Calculated properties

We ran r²SCAN+rVV10 on a free-standing (-101) film of 8 cation layers cut from monoclinic (P21/c) Hf0.5Zr0.5O2 (Hf and Zr in alternate planes, 1×2 cell, bare) (remark: not checked against measurements) and found that its mean bond length in cation layer 1 (counted from the surface, mean of both faces) is 2.036 Å, its mean bond length in cation layer 2 (counted from the surface, mean of both faces) is 2.132 Å, its mean bond length in cation layer 3 (counted from the surface, mean of both faces) is 2.154 Å and its mean bond length in cation layer 4 (counted from the surface, mean of both faces) is 2.132 Å. When a free-standing (112) film of 8 cation layers cut from tetragonal (P42/nmc) HfO2 (indexed on a 3.6 × 3.6 × 5.2 Å cell, at -3% biaxial strain, bare) is calculated with r²SCAN+rVV10 (remark: not checked against measurements; it may have no barrier to the lower form; only metastable), the mean bond length in cation layer 1 (counted from the surface, mean of both faces) is 2.111 Å, the mean bond length in cation layer 2 (counted from the surface, mean of both faces) is 2.094 Å, the mean bond length in cation layer 3 (counted from the surface, mean of both faces) is 2.141 Å and the mean bond length in cation layer 4 (counted from the surface, mean of both faces) is 2.104 Å. When a Pca2_1 ZrO2 (001) slab in vacuum (6 cation layers) (polar direction c, 27 Å² surface cell with 1 F⁻ attached to the positive face and 1 O exchanged for F on the negative face) is calculated with r²SCAN+rVV10 (remark: not checked against measurements), the mean bond length in cation layer 1 (counted from the polarization's positive face) is 2.076 Å, the mean bond length in cation layer 2 (counted from the polarization's positive face) is 2.158 Å, the mean bond length in cation layer 3 (counted from the polarization's positive face) is 2.149 Å, the mean bond length in cation layer 4 (counted from the polarization's positive face) is 2.150 Å, the mean bond length in cation layer 5 (counted from the polarization's positive face) is 2.149 Å and the mean bond length in cation layer 6 (counted from the polarization's positive face) is 2.101 Å.